Simulation summary

AM05 gives IrTi7 (Fm-3m) (remark: doubtful: it includes the strain energy of another functional's geometry) a formation energy of -0.10 eV per atom. GGA-PBEsol predicts that Pt2Fe2V (C2/m, monoclinic) (uniaxial [010] strain of -1%) (remark: doubtful) has a net magnetic moment of 0.90 μB per atom. BEEF-vdW gives Mo5Ta3 (Imm2, orthorhombic) a formation energy of -0.15 eV per atom. HSEsol predicts that TiSOCl6 (P-1) (-3% biaxial strain in the (001) plane) has a theoretical band gap of 3.52 eV.